DFT results

1. bare Ru(0001), reaction HfCl4 → HfCl3* + Cl* at a full inhibitor layer of pyridine (bound by pyridine → pyridine*; 2.5 per nm²), less one molecule per cell,, 1.57 nm² cell, gas at 10 Pa: transition-state theory on r2SCAN+rVV10 (remark: not checked against measurements; an unconfirmed saddle; the inhibitors move aside, over an unknown barrier; the product can fall back, so it assumes a further step that takes 1 s; with estimated vibrations) log10(r<sub>net</sub> / s⁻¹) per site at 150 °C, competing reactions neglected -1.2, log10(r<sub>net</sub> / s⁻¹) per site at 250 °C, competing reactions neglected -0.8, log10(r<sub>net</sub> / s⁻¹) per site at 350 °C, competing reactions neglected -0.6
2. amorphous SiO<sub>2</sub> with 4.1 OH/nm², reaction PH3 → PH2* + H* (with the H going to the surface's O, opening one of the surface's Si-O bonds), lateral cell area 1.45 nm², under 10 Pa of gas: transition-state theory on optB88-vdW//r2SCAN+rVV10 (remark: r2SCAN+rVV10 missed its lab check on sticking probabilities; one patch of a glass that a learned potential made; the product can fall back, so it assumes a further step that takes 1 s; the slab has a lower form) log10(r<sub>net</sub> / s⁻¹) per site at 150 °C, competing reactions neglected -21.2, log10(r<sub>net</sub> / s⁻¹) per site at 250 °C, competing reactions neglected -18.5, log10(r<sub>net</sub> / s⁻¹) per site at 350 °C, competing reactions neglected -17.3, log10(r<sub>net</sub> / s⁻¹) per site at 450 °C, competing reactions neglected -16.4
3. bare Cu(111) surface, reaction Ru(EtCp)2 → C14H17Ru* + H* (by C-H scission; Ru(EtCp)2 = bis(ethylcyclopentadienyl)ruthenium) at a full inhibitor layer of acetylacetone (enol) (bound by Hacac → C5H7O2* + ½ H2; 2.7 per nm²), lateral cell area 1.48 nm², under 10 Pa of gas: transition-state theory on optB88-vdW//r2SCAN+rVV10 (remark: not checked against measurements; an unconfirmed saddle; assumes that the H is carried off; the inhibitors move aside, over an unknown barrier; with estimated vibrations) log10(r<sub>net</sub> / s⁻¹) per site at 150 °C, competing reactions neglected -12.2, log10(r<sub>net</sub> / s⁻¹) per site at 250 °C, competing reactions neglected -10.0, log10(r<sub>net</sub> / s⁻¹) per site at 350 °C, competing reactions neglected -8.4
4. amorphous Si<sub>3</sub>N<sub>4</sub> surface with 4.3 NH<sub>2</sub> nm⁻² and 4.3 NH nm⁻², reaction [C4H10O3Si]H* + RuO4 → [C4H10O3Si]ORuO2(OH)* at a full inhibitor layer of butyltrihydroxysilane (bound by Si(nBu)(OH)3 + NH2* → SiC4H11O3* + NH3; 3.4 per nm²), lateral cell area 1.16 nm², under 10 Pa of gas: transition-state theory on r2SCAN+rVV10 (remark: not checked against measurements; its edge-sharing tetrahedra may be unusually reactive; one patch of a glass that a learned potential made; the slab has a lower form; with estimated vibrations) log10(r<sub>net</sub> / s⁻¹) per site at 150 °C, competing reactions neglected -4.0, log10(r<sub>net</sub> / s⁻¹) per site at 250 °C, competing reactions neglected -3.2, log10(r<sub>net</sub> / s⁻¹) per site at 350 °C, competing reactions neglected -2.6